Computed values

According to DFT-PBEsol, CdSnAs2 (space group Cm) (remark: doubtful: it relaxed to a cell whose proportions differ from the given one's by over 8%) has a formation energy from the elements of -0.03 eV atom⁻¹. In experiments on CdSnAs2 (I-42d), the formation enthalpy is -60.7 kJ/mol.
According to r2SCAN+rVV10, ZrSnSe2Te2 (space group P-3m1) has a formation energy from the elements of -0.78 eV atom⁻¹.
At the DFT (r2SCAN) level, Li5Si (space group P-62m) shows an average DOS within approximately ±0.2 eV of the Fermi level of 0.280 states/eV per atom.
At the rigid-ion Morse (force field) level, SnSi2O6 (space group C222) (+1.2% (001) biaxial strain) shows an elastic strain energy of 1.415 meV per atom and an average in-plane normal stress (+ tensile, − compressive) of 1.123 GPa.
According to SevenNet-0 (machine-learned potential), SmAsSe (space group P4/nmm) (-1.2% (001) biaxial strain) has a volume of 23.4 Å³/atom.
According to DFT-PBEsol, Mg7CuO8 (space group P4/mmm) has a formation energy from the elements of -2.48 eV atom⁻¹.
According to DFT-PBEsol, FeCoPb (space group P63/mmc) has an average DOS within approximately ±0.2 eV of the Fermi level of 1.186 states/eV per atom, a spin polarization near the Fermi level of -63.82 % and a maximum site-projected spin moment of 2.652 μ_B.
According to DFT (r2SCAN), BaMoV2O8 (space group P-3m1) has a net spin moment of 0.17 Bohr magnetons per atom.
According to MACE-MPA-0 (machine-learned potential), MoW8 (space group I4/mmm) has a minimum optical phonon frequency ω_min at the Γ point (imaginary modes negative) of 118.8 cm⁻¹.
According to DFT-PBEsol, TiVN2 (space group R-3m) has a formation energy from the elements of -1.58 eV atom⁻¹.
According to hybrid DFT (HSE06), BaNiF6 (space group R-3m) (+4.5% biaxial (0001) strain at constant perpendicular cell length) has a calculated minimum direct energy gap of 4.052 eV, a harmonic average of the effective mass of holes over crystal directions of 4.300 m_0, an elastic strain energy of 12.66 meV per atom and an average in-plane normal stress (+ tensile, − compressive) of 3.167 GPa.
At the r2SCAN+D3(BJ)-ATM+SOC level, TaSn4S6Se4 (space group P3m1) shows an average DOS within approximately ±0.4 eV of the Fermi level of 0.176 states/eV per atom.
According to SevenNet-0 (machine-learned potential), PuS (space group P63/mmc) (started as NiAs type) (remark: doubtful: it relaxed to a cell whose proportions differ from the given one's by over 8%) has a minimum optical phonon frequency ω_min at the Γ point (imaginary modes negative) of 57.12 cm⁻¹.
According to SevenNet-0 (machine-learned potential), Mn9Cd3CN2 (space group P-3m1) has a c44 of 51.90 GPa, a Poisson's ratio (Voigt–Reuss–Hill average) of 0.309, a longitudinal wave velocity of the polycrystalline aggregate of 4.974 km/s, a vt (polycrystal) of 2.613 km/s and a θD from the mean sound velocity of 370.3 K.
According to DFT (r2SCAN), AlTi2BiO6 (space group I4mm) has a net spin moment of 0.18 Bohr magnetons per atom.
At the DFT-PBEsol level, Ti4RuAlC2 (space group P-6m2) shows a formation energy from the elements of -0.67 eV atom⁻¹.
At the DFT (r2SCAN) level, LiLuCl4 (space group I41/a) (+2.4% biaxial (100) strain at constant perpendicular cell length) shows an elastic strain energy of 7.096 meV per atom and an average in-plane normal stress (+ tensile, − compressive) of 2.162 GPa.
According to M05, Rb2PbCd2Se4 (space group C2/m) has an E_onset (α = 10 μm⁻¹) of 3.939 eV, a reflectivity at 589 nm of 16.98 %, a 589 nm refractive index of 2.401, an Im(ñ) at 589 nm of 0.000, a 193 nm refractive index of 1.938 and an Im(ñ) at 193 nm of 1.827.
At the MS0 level, CuMnO2 (space group P-1) shows a calculated electronic band gap of 1.20 eV.
At the PET-OMat-S (machine-learned potential) level, Co3Pt2Ni3 (space group R3m) shows a formation energy from the elements of 0.02 eV atom⁻¹.
At the M06-SX level, BiO2 (space group P42/mnm) (starting from the rutile prototype) shows a calculated electronic band gap of 0.00 eV. As measured, BiO2 (monoclinic, C2/c) has an optical gap of 2.0 eV (powder, UV-Vis diffuse reflectance).
According to TASK, Cs3SO4H (space group P-43m) (+2% uniaxial strain along [111], other dimensions held) has a conduction-band effective mass of 0.62 m_0.
According to WC, PtCoO2 delafossite (uniaxial [0001] strain of +3%) has an average DOS within approximately ±0.2 eV of the Fermi level of 0.279 states/eV per atom and an avg. Fermi velocity vF of 4.555 10⁵ m/s.
According to vdW-DF-cx, Rh4NiCu (space group P3m1) has a calculated electronic band gap of 0.00 eV.
At the PET-MAD-S 1.6 (machine-learned potential) level, Sr2CaIn2As4 (space group C2/m) shows a bulk modulus K of 42 GPa.
According to DFT (r2SCAN), Hf2TiNi4Ge4 (space group Immm) has a formation energy from the elements of -0.66 eV atom⁻¹.
According to DFT (LDA), CdSbSe2Cl (space group C2/m) (remark: doubtful: it includes the strain energy of another functional's geometry) has a formation energy from the elements of -0.56 eV atom⁻¹.
According to MACE-MPA-0 (machine-learned potential), La2SeH4 (space group R-3m) has a volume of 15.5 Å³/atom.
According to PBEsol+D3(BJ), β-acetonitrile (C2H3N) (space group Cmc21) (at 3 GPa) has a harmonic average of the effective mass of holes over crystal directions of 1.206 m_0.
According to PET-OMat-S (machine-learned potential), Cd8Cu (space group C2/m) has a Voigt–Reuss–Hill shear modulus of 10.91 GPa, an E_VRH of 30.06 GPa, a Poisson's ratio (Voigt–Reuss–Hill average) of 0.378, a longitudinal wave velocity of the polycrystalline aggregate of 2.607 km/s, a vt (polycrystal) of 1.154 km/s and a θD from the mean sound velocity of 139.1 K.
According to MS2, AuInGeSe4 (space group I-4) (lattice fixed to that of AgInGeSe4) (remark: doubtful) has a harmonic average of the effective mass of holes over crystal directions of 0.444 m_0.
At the DFT-PBEsol level, CuAlSSe (space group I212121) shows a volume of 19.7 Å³/atom.